optB88-vdW run on Ge4SSe2Te (R3m) (remark: doubtful: it includes the strain energy of another functional's geometry) finished: ΔHf = -0.3 eV/atom
r2SCAN run on Co2GeS4 (No. 121) finished: Voigt–Reuss–Hill shear modulus = 28.44 GPa, Hill-averaged Young's modulus = 70.78 GPa, largest atomic spin magnetic moment = 2.242 Bohr magnetons, Poisson's ratio νH in the Hill approximation = 0.244, longitudinal acoustic velocity (polycrystalline average) = 4.734 km s⁻¹